DFT results

## TiNiCu2 (P4/nmm), (001) surface, 10.4 Å film
DFT-HSE06 results
work function: 4.7 eV

## monoclinic N3 Ti2 V1 (P21/m, #11), (010) surface, thickness t = 8.8 Å
optB88-vdW results
work function: 3.3 eV

## tetragonal ordered SnSi1.5Ge1.5C (I-4m2, #119), (100) surface, thickness t = 3.7 Å
vdW-DF3-opt1 results
remark: doubtful: the cells may differ in a second way, such as a distortion that only some of them made, so their differences needn't come from the stated change
work function: 4.6 eV

## Zr3AlN, (110) film, about 10 Å thick, with Ga for the outermost Al
HISS results
work function: 3.2 eV

## copper aluminum telluride, neutral vacant aluminum site in a sheet, calculated in a cell of 36 atoms
r²SCAN+D3(BJ) results
work function: 4.9 eV

## monoclinic Au2 Bi1 In1 Sn1 (C2/m, #12), (001) surface, thickness t = 8.1 Å
DFT-HSE06 results
work function: 4.1 eV

## Zr2InAl (I4/mmm), (100) surface, 6.5 Å film
DFT-r2SCAN results
work function: 3.9 eV

## orthorhombic Al2 Ba2 Zn1 (Immm, #71), (010) surface, thickness t = 10.3 Å
vdW-DF results
work function: 2.6 eV

## SrOs2O6 (P-31m), (10-11) surface, 10.2 Å film
SCAN+rVV10 results
work function: 4.6 eV

## hexagonal Ga1 Hf2 N1 (P63/mmc, #194), (10-10) surface, thickness t = 11.0 Å
DFT-HSE06 results
work function: 3.9 eV

## trigonal Cu2 Ir1 Mg3 (P-3m1, #164), (10-10) surface, thickness t = 3.8 Å
DFT-HSE06 results
work function: 3.1 eV

## monoclinic Hf1 Se2 Ta1 Te2 (Cm, #8), sheet, 2L
DFT-r2SCAN results
remark: doubtful
work function: 4.5 eV

## CaAuZn3, (100) film, about 8 Å thick, with Ag for the outermost Au
DFT-r2SCAN results
work function: 3.6 eV

## Hf2NbGa, (110) film, about 7 Å thick, with Zn for the outermost Ga
DFT-PBEsol results
work function: 4.4 eV

## MgHfZn (P4/nmm), (100) surface, 6.4 Å film
HSEsol+SOC results
work function: 3.5 eV

## HfTaSi, (001) film, about 7 Å thick (on the ordered crystal's own axes), with Nb for the outermost Hf
DFT-r2SCAN results
work function: 3.8 eV

## tetragonal La2 Ni2 Sn1 (P4/mbm, #127), (100) surface, thickness t = 11.2 Å
optB86b-vdW results
work function: 2.7 eV

## Mg2NbPd3 (P4/mmm), (101) surface, 5.6 Å film
DFT-PBEsol results
work function: 3.9 eV

## tetragonal Co4 Ge4 Sn2 Y1 (I-42m, #121), (001) surface, thickness t = 12.5 Å
DFT-HSE06 results
work function: 4.8 eV

## Mn2FeCo, (11-20) film, about 7 Å thick, with Ni for the outermost Mn
DFT-r2SCAN results
remark: doubtful
work function: 4.1 eV

## monoclinic Ag5 Au7 (C2/m, #12), (010) surface, thickness t = 13.0 Å
r²SCAN+D3(BJ)+SOC results
work function: 4.7 eV

## trigonal Al3 Rh1 Ru2 (P-3m1, #164), (10-10) surface, thickness t = 10.9 Å
mBEEF results
work function: 4.5 eV

## rhombohedral ordered Ta0.5Nb0.5C (R3m, #160), (11-20) surface, thickness t = 6.2 Å
r²SCAN+SOC results
work function: 3.9 eV

## trigonal Nb2 Se3 (P3m1, #156), sheet, 3L
DFT (LDA) results
remark: doubtful
work function: 5.4 eV

## hexagonal Ag2 Pd3 Y3 (P63/mcm, #193), (10-11) surface, thickness t = 11.0 Å
DFT-PBEsol results
work function: 3.6 eV

## tetragonal Cs2 F5 Nb1 O1 Rb1 (I4mm, #107), (100) surface, thickness t = 13.3 Å
HISS results
work function: 1.6 eV

## hexagonal B6 Nb2 Y1 (P6/mmm, #191), (10-10) surface, thickness t = 14.1 Å
DFT-PBEsol results
work function: 5.0 eV

## orthorhombic lithium metatantalate (Cmcm, #63), (010) surface, thickness t = 11.3 Å
DFT-PBEsol results
work function: 5.4 eV

## TiIr2RhAl4 (R-3m), (11-20) surface, 4.3 Å film
HISS results
remark: not the ground state; doubtful
work function: 4.6 eV

## tetragonal Ag4 Hf1 Mg5 (P4/mmm, #123), (110) surface, thickness t = 8.9 Å
r²SCAN+SOC results
work function: 3.9 eV

## orthorhombic Bi2 Ga1 In8 (Immm, #71), (010) surface, thickness t = 8.0 Å
DFT-r2SCAN results
work function: 4.0 eV

## orthorhombic Al1 Zn1 Zr2 (Amm2, #38), (010) surface, thickness t = 10.1 Å
DFT-r2SCAN results
work function: 3.3 eV